First-principles data

Compound & Symmetry & Case & Theory & Computed band gap [eV] \\
\hline
rubidium bromide & - & (001)-oriented film, about 10 Å thick & rSCAN & 4.94 \\
Li3Al2GaO6 & C2/m & - & HSE06@PBE & 7.04 \\
Bi$_{4}$Se$_{5}$S & Pm, #6 & - & vdW-DF-C09 & 0.29 \\
SnGeSi$_{2}$O$_{8}$ & Immm, #71 & - & PBE0 & 5.30 \\